DFT results

crystal & symmetry & case & functional & remark & result \\
\hline
ZrMo2VS8 & Imm2 & W substituting for Mo, 1 in 4 & r2SCAN+D3(BJ) & - & substitution energy 0.18 eV \\
Hf$_{2}$InB$_{2}$ & Cmmm & (110) surface plane, film thickness 9.1 Å & GGA-PBEsol & - & work function 3.69 eV \\
Hf$_{5}$TaRu$_{6}$ & Immm & - & r2SCAN+SOC & - & density of states within about 0.4 eV of the Fermi level 0.419 states/eV per atom \\
Sc$_{2}$Ga$_{3}$AlN$_{6}$ & Cmmm & (010) surface plane, film thickness 19.2 Å & LDA & doubtful: it includes the strain energy of another functional's geometry & surface energy 1.07 J/m2 \\
ordered Mg$_{0.75}$Zn$_{0.25}$O & P4/nmm & (100) surface plane, film thickness 6.0 Å & PBEsol+D3(BJ) & - & electron affinity 3.01 eV \\
Ti$_{3}$AuC & Cmcm & N$_{\mathrm{C}}$, 1 out of 6 & HSE & - & density of states within about 0.4 eV of the Fermi level 0.485 states/eV per atom \\
TiPSe & - & (001) surface slab, film thickness ~12 Å, plane indexed on the ordered lattice, Te replacing the outermost Se atoms & HSE & - & density of states within about 0.2 eV of the Fermi level 0.219 states/eV per atom \\
ordered TaW$_{0.5}$Mo$_{0.5}$N$_{2}$ & P2/m & Vac$_{\mathrm{Ta}}$ (q = 0) (site 2 of 2), 32-atom supercell, referenced to the pure elements & HSE & doubtful: it includes the strain energy of another functional's geometry & defect formation energy 2.48 eV \\
SrCa5Se6 & C2/m & - & GGA-PBEsol & without LO-TO splitting & top optical phonon 243 cm-1 \\
MgHg$_{2}$SeTe$_{2}$ & Cm & (010) surface plane, film thickness 6.8 Å & HSE & - & electron affinity 3.77 eV \\
Ga$_{5}$AlAs$_{3}$Sb$_{3}$ & Pm & - & PBEsol0 & - & computed widest gap near the Fermi level 0.842 eV; computed gap between filled and empty levels 0.842 eV \\
Ti$_{2}$CAs & R$\bar{3}$m & (11$\bar{2}$0) surface plane, film thickness 4.8 Å & r2SCAN+SOC & - & work function 4.44 eV \\
Ba$_{2}$PtCuZn$_{6}$ & R$\bar{3}$m & (10$\bar{1}$0) surface plane, film thickness 7.6 Å & GGA-PBEsol & - & surface energy 0.89 J/m2 \\
HfInSe$_{2}$ & R3m & - & LDA & - & density of states within about 0.2 eV of the Fermi level 0.415 states/eV per atom; mean Fermi velocity 4.960 10⁵ m/s \\
Y3Te2S2 & C2/m & (001) surface, 7.2 Å film & r²SCAN & - & surface energy 0.42 J/m2 \\
Pd$_{5}$Au$_{2}$Ag & Pbam & Cd$_{\mathrm{Ag}}$, 1 out of 4 & optB88-vdW & - & density of states within about 0.4 eV of the Fermi level 1.053 states/eV per atom \\